Sr3Hg2 (P4/mbm) (r2SCAN structure) was studied in PBEsol + Boltzmann transport with a constant relaxation time (remark: the same calculation in r2SCAN missed its lab check on Hall coefficients for a constant mean free path; a lower, magnetic state may exist; the mean Hall coefficient's sign depends on the scattering that is assumed), where its ordinary weak-field Hall coefficient at 295 K (negative if electron-like) (field along a) equals 1.76 ×10⁻¹⁰ m³/C, its ordinary weak-field Hall coefficient at 295 K (negative if electron-like) (field along c) equals 3.79 ×10⁻¹⁰ m³/C and its ordinary weak-field Hall coefficient at 295 K (negative if electron-like) (averaged over directions) equals 2.44 ×10⁻¹⁰ m³/C. the nitrogen atom adsorbed on the Al/Sc termination of Al$_3$Sc(111) (most favorable site, 1.1 N atoms nm⁻²) was studied in rev-vdW-DF2, where its vibrational frequency of N in the fixed host (lowest of three modes) equals 376 cm⁻¹, its vibrational frequency of N in the fixed host (middle of three modes) equals 580 cm⁻¹ and its vibrational frequency of N in the fixed host (highest of three modes) equals 601 cm⁻¹. the reaction Al(CH3CH(CH2)CH3)(Me-amd)* → Al(CH3CH(CH2)CH3)* + Me-amd* on Al-terminated RuAl(100) (Me-amd: N,N'-dimethylacetamidinate) was studied in rev-vdW-DF2 (remark: this method puts whole depositions too far uphill), where its reaction energy (each species adsorbed separately) equals 0.47 eV. An In atom (neighbours O at 2.05, 2.17, 2.18, 2.20, 2.32 and 2.60 Å; nearest metal Zn at 3.13 Å; 4.5 Å from the defect) at an O vacancy (charge +1; the missing O was bonded to 2 Ga and 1 Zn; nearest metals Ga at 1.8 Å, Ga at 1.8 Å, Zn at 2.2 Å, Ga at 3.2 Å and In at 3.4 Å) in low-density a-InGaZnO$_4$ (ρ = 5.24 g/cm³) was studied in LAK on r2SCAN geometries (remark: not checked against measurements; a learned potential made the glass; the isotropic part lacks core polarization; this form is never the stable one in HSE06), where its isotropic ¹¹⁵In hyperfine coupling equals 77.0 MHz, its principal ¹¹⁵In hyperfine value (smallest in size) equals 75.0 MHz, its principal ¹¹⁵In hyperfine value (middle in size) equals 75.0 MHz and its principal ¹¹⁵In hyperfine value (largest in size) equals 82.0 MHz. Within transition-state theory on rev-vdW-DF2//r2SCAN+rVV10 (no better than guessing on published processes), the initial uptake of (cyclopentadienyl)tris(dimethylamido)hafnium after the inhibitor methanethiol (100 Pa; a layer with a one-molecule gap in each cell wherever it stays) on bare Cu(111) versus amorphous SiO2 with 4.1 OH per nm² (precursor at 10 Pa) (remark: this method missed its lab check on sticking probabilities; first steps on ideal surfaces, not a film's selectivity; one patch of a glass that a learned potential made; the slab has a lower form; this approach missed its lab check on selectivity) is found to have a log10 of the uptake rate on Cu(111) over that on SiO2 (150 °C) of -8.7. A P substitutional on O in disilicon dinitride oxide (Cmc2$_1$, no. 36) (best-case growth conditions for incorporation, μ_P = -0.11 eV and μ_O = -4.54 eV with the elemental standard states as zero) was studied in r2SCAN with HSE06 band edges (remark: not converged with the cell's size; an unsure finite-size correction; not checked against measurements), where its formation energy with Fermi level at valence band top (charge +3) equals 0.36 eV and its formation energy with Fermi level at valence band top (charge +2) equals 0.75 eV. Within harmonic transition-state theory on RPBE//rev-vdW-DF2, the reaction CCCCC* → CCC* + C2* on Al-terminated Al3Ta(110) is found to have a log10 of the forward rate constant in s⁻¹ (200 °C) of 1.3, a log10 of the forward rate constant in s⁻¹ (300 °C) of 3.4, a log10 of the forward rate constant in s⁻¹ (400 °C) of 4.8 and a log10 of the backward rate constant in s⁻¹ (300 °C, per site at unit coverages) of -5.6. gaseous SbH2(SiMe3) (name: dihydrido(trimethylsilyl)antimony) was studied in ωB97X-D3(BJ), where its Hirshfeld charge on the Sb atom equals 0.05 e, its Hirshfeld charge on each lone H on the central Sb equals -0.06 e and its Hirshfeld charge on the trimethylsilyl ligand equals 0.06 e. Within r2SCAN + a Boltzmann size-effect model, B2 nickel monoaluminide ((111) surface orientation, [10$\bar{1}$] transport direction, no grain boundaries, purely diffuse surface scattering) (remark: not checked against measurements; its bulk resistivity comes from a calculation that missed its lab check) is found to have a square-wire resistivity at 295 K (5 nm wide) of 22.3 μΩ cm, a square-wire resistivity at 295 K (10 nm wide) of 13.9 μΩ cm and a square-wire resistivity at 295 K (20 nm wide) of 9.66 μΩ cm. Within r2SCAN with HSE06 band edges, an Ir substitutional on Al in wurtzite aluminum nitride (P6$_3$mc, no. 186) (best-case growth conditions for incorporation, μ_Ir = 0 eV and μ_Al = -2.23 eV with the elemental standard states as zero) (remark: not checked against measurements) is found to have a formation energy with Fermi level at valence band top (charge +2) of 1.46 eV, a formation energy with Fermi level at valence band top (charge +1) of 3.14 eV, a formation energy with Fermi level at valence band top (charge 0) of 5.57 eV, a formation energy with Fermi level at valence band top (charge -1) of 8.88 eV, a formation energy with Fermi level at valence band top (charge -2) of 13.21 eV and a formation energy with Fermi level in mid gap of 5.57 eV. Within r2SCAN, the Σ9 (771)/(-5-57)[1-10] asymmetric tilt grain boundary in rock-salt TiN (remark: not checked against measurements; a lower structure may exist) is found to have a work of separation to the crystal's plain, relaxed faces of 3.60 J/m². Within ωB97M-V//ωB97X-D3(BJ), gaseous SiCl3(OPh) (name: trichloro(phenoxy)silane) (remark: not checked against measurements) is found to have a vertical ionization energy of 9.09 eV, an adiabatic ionization energy of 8.51 eV, an adiabatic electron affinity of 0.49 eV and an anion vertical detachment energy of 2.66 eV.